Simulation summary

Fe₂NiPt₅ [Pbam] by r2SCAN → ⟨V_Bader⟩(Fe) 9.6 Å³, ⟨V_Bader⟩(Ni) 10.4 Å³, ⟨V_Bader⟩(Pt) 16.7 Å³
ZrPd6Te [P4/mmm] by r2SCAN → imaginary dielectric function ε_2 (interband only) at 3 eV 15, imaginary dielectric function ε_2 (interband only) at 5 eV 9.0
La₂FePdGe₄ [Amm2] by r2SCAN → logarithmic derivative of the magnetic moment with respect to volume 1.15, K 89.2 GPa
Li₂BiIrO₆ [R3] by HSE06 → theoretical E_g^dir 0.40 eV
Y₃As₂P [P3̄m1] by r2SCAN (remark: metallic, and in good metals electrons carry most of the heat) → bulk modulus divided by modulus of rigidity 1.42, compressional wave velocity 5.64 km s⁻¹, speed of sound (transverse waves) 3.40 km s⁻¹, average sound velocity 3.76 km s⁻¹, T_D 387 K, minimum phonon thermal conductivity 0.83 W/m·K
K₂MnGeSe₄ [I4̄2m] by r²SCAN+rVV10 → hole effective mass m_h* in the (001) plane 5.3 m₀, hole effective mass along c 2.3 m₀
C17H14Cl2N2O2 [P-1] by r²SCAN+rVV10 → ⟨V_Bader⟩(C) 9.7 Å³, ⟨V_Bader⟩(H) 5.6 Å³, ⟨V_Bader⟩(O) 16.4 Å³, ⟨V_Bader⟩(N) 13.9 Å³, ⟨V_Bader⟩(Cl) 29.0 Å³
Sr₂MnRh₄As₃ [P4̄m2] by r2SCAN → manganese 3d occupation number per atom 5.6, band center ε_3d − E_F of occupied Mn states -2.96 eV, rhodium 4d occupation number per atom 8.5, band center ε_4d − E_F of occupied Rh states -2.72 eV, arsenic 4s occupation number per atom 1.6, band center ε_4s − E_F of occupied As states -11.86 eV
ammonium carbamodithioate (NH₄CH₂NS₂) [Cc] by r²SCAN+rVV10 → H–N nearest-neighbor distance 1.01 Å, C–N nearest-neighbor distance 1.33 Å, C–S nearest-neighbor distance 1.71 Å
Eu2VO4 [C2/m] by r²SCAN+U → imaginary dielectric function ε_2 (interband only) at 3 eV 0.68, imaginary dielectric function ε_2 (interband only) at 5 eV 2.1
Y₃CuSn₂ [Pnma] by r2SCAN → volume 26.0 Å^3/atom
Li₂LaYSe₄ [P2/m] by r2SCAN → ΔE(VB1–VB2) 0.12 eV